First-principles data

| formula | symmetry | theory | remark | result |
|---|---|---|---|---|
| Bi18Ti12La4K | Cmmm | r2SCAN+rVV10 | the magnetic order is undecided | largest atomic moment 0.08 μB; magnetisation 0.01 T; size of the spin polarisation at Fermi level 1 % |
| Gd3Lu4ScH8O8 | P-4m2 | r2SCAN | - | largest atomic moment 6.84 μB; magnetisation 0.00 T; lead of parallel spins over the best other order -3 meV per magnetic atom |
| Ga3Co4Ni4CuO16 | P-4m2 | r2SCAN | - | largest atomic moment 1.47 μB; size of the spin polarisation at Fermi level 0.00 % |
| PdNiO3 | P21/c | r2SCAN | - | largest atomic moment 1.53 μB; magnetisation 0.00 T; lead of parallel spins over the best other order -12 meV per magnetic atom |
| In7MnAg8Te12Se3I | P1 | r2SCAN+rVV10 | - | largest atomic moment 4.24 μB; lead of parallel spins over the best other order -4 meV per magnetic atom |
| ScMn7Ag7SmF48 | P1 | r2SCAN | 4f moments left out | largest atomic moment 2.38 μB; magnetisation 0.19 T; lead of parallel spins over the best other order -20 meV per magnetic atom |
| 2H-VS2 | P63/mmc | r2SCAN | - | largest atomic moment 0.93 μB; magnetisation 0.00 T; lead of parallel spins over the best other order -1 meV per magnetic atom |
| Tl6Ti2Hf7 | P-3c1 | r2SCAN | - | largest atomic moment 1.12 μB; magnetisation 0.00 T; size of the spin polarisation at Fermi level 0.00 %; lead of parallel spins over the best other order -24.9 meV per magnetic atom |
| CoWSi | Ama2 | r2SCAN | the magnetic order is undecided | largest atomic moment 0.21 μB; magnetisation 0.05 T; size of the spin polarisation at Fermi level 1 %; lead of parallel spins over the best other order -0.1 meV per magnetic atom |
| alpha-dicobalt diphosphate | - | r2SCAN+U | - | largest atomic moment 2.65 μB; magnetisation 0.00 T; lead of parallel spins over the best other order -3 meV per magnetic atom |
| CdFe3 | P42/mcm | r2SCAN | - | largest atomic moment 2.96 μB; magnetisation 1.70 T; size of the spin polarisation at Fermi level 53 %; lead of parallel spins over the best other order 54 meV per magnetic atom |
| niobium(IV) telluride | P63/mmc | r2SCAN+rVV10 | the magnetic order is undecided | largest atomic moment 0.63 μB; magnetisation 0.12 T; size of the spin polarisation at Fermi level 31 %; lead of parallel spins over the best other order 0.0 meV per magnetic atom |
| Ba6N | Pnma | r2SCAN+D3 | the magnetic order is undecided | largest atomic moment 0.06 μB; magnetisation 0.03 T; size of the spin polarisation at Fermi level 7 % |
| Mo31SiO47N | P1 | r2SCAN+U | - | largest atomic moment 1.71 μB; lead of parallel spins over the best other order -217 meV per magnetic atom |
| Hf26N35 | C2/m | r2SCAN | the magnetic order is undecided | largest atomic moment 0.17 μB; magnetisation 0.01 T; size of the spin polarisation at Fermi level 36 %; lead of parallel spins over the best other order 0.0 meV per magnetic atom |
| Bi11GdGe12Te36 | P321 | r2SCAN+rVV10 | the magnetic order is undecided | largest atomic moment 7.05 μB; magnetisation 0.04 T; lead of parallel spins over the best other order 0.0 meV per magnetic atom |